First-principles data

crystal & case & functional & remark & result \\
\hline
Si$_3$N$_4$ on polar-face GaN & N dangling bond (backed by two Si and one Ga) (charge -1; 1.3 Å into the amorphous Si3N4 from the interface at the Ga face (0001) of GaN; nearest its centre are N at 0.0 Å, Si at 1.7 Å and Si at 1.8 Å) in a stack & PBEsol on HSE06 geometries & atoms' shifts narrowly missed their lab check; one small model of the interface & defect-induced initial-state N 1s CLS of a single atom at 3.0 Å from the centre of the defect -0.51 eV; change in N 1s binding energy on introducing the defect (initial-state model, single atom, lower in value of 2 kinds of site 3.1 Å from the defect centre) -0.68 eV; initial-state ΔBE(N 1s) due to the defect (avg. of 2 atoms, higher ΔBE of 2 site types 3.1 Å from defect center) -0.47 eV; defect-induced initial-state N 1s CLS of a single atom at 3.2 Å from the centre of the defect -0.44 eV; defect-induced Ga 2p BE shift without final-state effects (mean of 2 atoms 3.2 Å from the defect center) -0.40 eV; defect-induced initial-state Si 2p CLS of a single atom at 3.5 Å from the centre of the defect -0.50 eV \\
nitrided SiO2 on the polar faces of 4H-SiC & interstitial H (charge +1; 1.5 Å into the amorphous SiO2 from the interface at the Si face (0001) of 4H-SiC; nearest its centre are H at 0.0 Å, C at 1.1 Å and H at 1.7 Å) in a stack & PBEsol on HSE06 geometries & atoms' shifts narrowly missed their lab check; one small model of the interface; includes a wider rearrangement of the stack; atoms move off their sites & defect-induced initial-state N 1s CLS of a single atom at 3.7 Å from the centre of the defect -0.22 eV; defect-induced initial-state O 1s CLS of a single atom at 3.9 Å from the centre of the defect 0.43 eV; defect-induced initial-state C 1s CLS of a single atom at 3.9 Å from the centre of the defect 0.47 eV \\
Si2N2O on Si(001) & O vacancy (charge +2; 2.8 Å into the amorphous Si2N2O from the interface; nearest its centre are O at 2.1 Å, O at 2.2 Å and Si at 2.6 Å) in a stack & PBEsol on HSE06 geometries & atoms' shifts narrowly missed their lab check; one small model of the interface & defect-induced N 1s BE shift without final-state effects (mean of 2 atoms 3.1 Å from the defect center) 0.66 eV; defect-induced initial-state N 1s CLS of a single atom at 3.2 Å from the centre of the defect 0.70 eV; defect-induced initial-state O 1s CLS of a single atom at 3.2 Å from the centre of the defect 0.61 eV; defect-induced initial-state N 1s CLS of a single atom at 3.3 Å from the centre of the defect 0.88 eV; defect-induced initial-state O 1s CLS of a single atom at 3.3 Å from the centre of the defect 1.05 eV; change in Si 2p binding energy on introducing the defect (initial-state model, single atom, lower in value of 2 kinds of site 3.4 Å from the defect centre) 0.55 eV \\
MIM capacitor with TiN(001) electrodes, amorphous HfO$_2$ and amorphous SiO$_2$ dielectrics and 1.7 added O per nm² & F on O's site (2.1 Å into the amorphous HfO2 from the electrode's outer plane; nearest its centre are F at 0.0 Å, Hf at 2.0 Å and Hf at 2.2 Å) in a stack & PBEsol on r2SCAN geometries & atoms' shifts narrowly missed their lab check; one small model of the interface; the stack has a lower, rebuilt form & defect-induced N 1s BE shift without final-state effects (mean of 2 atoms 2.9 Å from the defect center) 0.07 eV; defect-induced initial-state N 1s CLS of a single atom at 3.1 Å from the centre of the defect 0.04 eV; defect-induced initial-state O 1s CLS of a single atom at 3.1 Å from the centre of the defect 0.07 eV; defect-induced initial-state O 1s CLS of a single atom at 3.2 Å from the centre of the defect 0.15 eV; defect-induced initial-state N 1s CLS of a single atom at 3.2 Å from the centre of the defect 0.04 eV; defect-induced initial-state O 1s CLS of a single atom at 3.3 Å from the centre of the defect 0.05 eV \\
SiO$_2$ on polar-face GaN & O vacancy (charge 0; 2.7 Å into the amorphous SiO2 from the interface at the N face (000-1) of GaN; nearest its centre are Si at 0.9 Å, Si at 1.7 Å and O at 1.8 Å) in a stack & PBEsol on HSE06 geometries & atoms' shifts narrowly missed their lab check; one small model of the interface & defect-induced initial-state N 1s CLS of a single atom at 3.7 Å from the centre of the defect -1.71 eV; defect-induced initial-state Si 2p CLS of a single atom at 3.8 Å from the centre of the defect 0.55 eV; defect-induced initial-state O 1s CLS of a single atom at 4.0 Å from the centre of the defect -0.06 eV; defect-induced initial-state Ga 2p CLS of a single atom at 4.1 Å from the centre of the defect 0.22 eV \\
layer of SiO$_2$ on top of Si$_3$N$_4$ & N dangling bond (backed by two Si) (charge +1; spin moment 2 μB; 4.5 Å into the amorphous Si3N4 from the interface; nearest its centre are N at 0.0 Å, Si at 1.7 Å and Si at 1.7 Å) in a stack & PBEsol on HSE06 geometries & atoms' shifts narrowly missed their lab check; one small model of the interface; its carriers may lie in a trap of the stack's own; this charge may be bound only by the small cell & defect-induced initial-state N 1s CLS of a single atom at 0.0 Å from the centre of the defect 0.43 eV; change in Si 2p binding energy on introducing the defect (initial-state model, single atom, lower in value of 2 kinds of site 1.7 Å from the defect centre) 0.07 eV; initial-state contribution to the defect-induced Si 2p binding-energy shift ΔE$_B$ of an individual atom 1.7 Å from the defect center (algebraically higher of 2 distinct shifts at that distance) 0.28 eV; initial-state ΔBE(N 1s) due to the defect (avg. of 3 atoms, lower ΔBE of 2 site types 2.8 Å from defect center) 0.31 eV; initial-state contribution to the defect-induced N 1s binding-energy shift ΔE$_B$ of an individual atom 2.8 Å from the defect center (algebraically higher of 2 distinct shifts at that distance) 0.87 eV; defect-induced N 1s XPS binding energy shift in the initial-state approximation for an atom located 2.9 Å from the center of the defect, ranked 3rd of the 3 types there in descending order of value 0.30 eV \\
Si3N4 on the polar faces of Al0.25Ga0.75N & N vacancy (charge -1; 5.3 Å into the amorphous Si3N4 from the interface at the N face (000-1) of Al0.25Ga0.75N; nearest its centre are Si at 1.3 Å, Si at 1.8 Å and Si at 1.9 Å) in a stack & PBEsol on HSE06 geometries & atoms' shifts narrowly missed their lab check; one small model of the interface & change in N 1s binding energy on introducing the defect (initial-state model, single atom, lower in value of 2 kinds of site 3.0 Å from the defect centre) -0.69 eV; initial-state contribution to the defect-induced N 1s binding-energy shift ΔE$_B$ of an individual atom 3.0 Å from the defect center (algebraically higher of 2 distinct shifts at that distance) -0.57 eV; defect-induced initial-state Si 2p CLS of a single atom at 3.2 Å from the centre of the defect -0.25 eV; change in Si 2p binding energy on introducing the defect (initial-state model, single atom, lower in value of 2 kinds of site 3.4 Å from the defect centre) -0.56 eV; initial-state contribution to the defect-induced Si 2p binding-energy shift ΔE$_B$ of an individual atom 3.4 Å from the defect center (algebraically higher of 2 distinct shifts at that distance) -0.34 eV \\
monoclinic HfO$_2$(010) sandwiched between TiN(001) electrodes with an excess of 3.7 O atoms/nm² & N on O's site (2.1 Å into the monoclinic HfO2(010) from the electrode's outer plane; nearest its centre are N at 0.0 Å, Ti at 1.8 Å and Hf at 2.2 Å) in a stack & PBEsol on r2SCAN geometries & atoms' shifts narrowly missed their lab check; one small model of the interface & change in N 1s binding energy on introducing the defect (initial-state model, single atom, lower in value of 2 kinds of site 3.1 Å from the defect centre) -0.07 eV; initial-state contribution to the defect-induced N 1s binding-energy shift ΔE$_B$ of an individual atom 3.1 Å from the defect center (algebraically higher of 2 distinct shifts at that distance) 0.02 eV; defect-induced initial-state O 1s CLS of a single atom at 3.2 Å from the centre of the defect 0.00 eV; defect-induced initial-state Ti 2p CLS of a single atom at 3.4 Å from the centre of the defect 0.04 eV \\